{"compound": "Ba2CaB6O12", "space_group": "R-3", "method": "HSE", "high-frequency dielectric constant ε∞": 2.66, "n": 1.63, "Δn": 0.121, "reflectance R (hν < Eg)": 0.058, "electronic polarizability αe [Å³ per formula unit]": 22.3}
{"compound": "Ca2GaTaO6", "space_group": "P21/c", "method": "r²SCAN", "high-frequency dielectric constant ε∞": 4.19, "vibrational part of the static dielectric constant": 20.0, "n": 2.05, "Δn": 0.016, "reflectance R (hν < Eg)": 0.118, "electronic polarizability αe [Å³ per formula unit]": 14.1}
{"compound": "iodopyromorphite (Pb5(PO4)3I)", "method": "r²SCAN", "remark": "has imaginary modes", "high-frequency dielectric constant ε∞": 4.40, "n": 2.10, "Δn": 0.031, "reflectance R (hν < Eg)": 0.126, "electronic polarizability αe [Å³ per formula unit]": 42.9, "highest polar longitudinal optical phonon frequency [cm-1]": 1087}
{"compound": "AgAuAl2O4", "space_group": "P-6m2", "method": "r²SCAN", "high-frequency dielectric constant ε∞": 6.47, "vibrational part of the static dielectric constant": 4.46, "n": 2.54, "Δn": 0.385, "reflectance R (hν < Eg)": 0.190, "electronic polarizability αe [Å³ per formula unit]": 13.7}